Computed values

Within r2SCAN, La2Pt3InGa4 (P-4m2, #115) is found to have a product of resistivity and electron mean free path along the least favourable axis of 39.6 ×10⁻¹⁶ Ω m².

BaSnAsO (P63mc, #186) was studied in r2SCAN+rVV10, where its product of resistivity and electron mean free path along the least favourable axis equals 269 ×10⁻¹⁶ Ω m².

Within r2SCAN, AmPt6B2 (P6/mmm, #191) is found to have a product of resistivity and electron mean free path along the least favourable axis of 20.5 ×10⁻¹⁶ Ω m².

HfZr2Ni3PdAs4 (Pm, #6) was studied in r2SCAN, where its product of resistivity and electron mean free path along the least favourable axis equals 192 ×10⁻¹⁶ Ω m².

YAg2Au4Al (R-3m, #166) was studied in r2SCAN, where its product of resistivity and electron mean free path along the least favourable axis equals 16.4 ×10⁻¹⁶ Ω m².

Within r2SCAN, NiMnSe3 (R-3, #148) is found to have a product of resistivity and electron mean free path along the least favourable axis of 131 ×10⁻¹⁶ Ω m² and a current spin polarization of 83 %.

SrCoGe (P4/nmm, #129) was studied in r2SCAN+rVV10, where its product of resistivity and electron mean free path along the least favourable axis equals 28.6 ×10⁻¹⁶ Ω m².

Within r2SCAN, LaRh2As (Cmcm, #63) is found to have a product of resistivity and electron mean free path along the least favourable axis of 39.2 ×10⁻¹⁶ Ω m².

BaY3Ru (P63/mmc, #194) was studied in r2SCAN, where its product of resistivity and electron mean free path along the least favourable axis equals 46.7 ×10⁻¹⁶ Ω m² and its current spin polarization equals -12 %.

SrMgIn2 (Cmcm, #63) was studied in r2SCAN, where its product of resistivity and electron mean free path along the least favourable axis equals 25.6 ×10⁻¹⁶ Ω m².

ZrAg2Au (I-4m2, #119) was studied in r2SCAN, where its product of resistivity and electron mean free path along the least favourable axis equals 17.7 ×10⁻¹⁶ Ω m².

Y2AgGa3 (P3m1) was studied in r2SCAN, where its product of resistivity and electron mean free path along the least favourable axis equals 92.4 ×10⁻¹⁶ Ω m².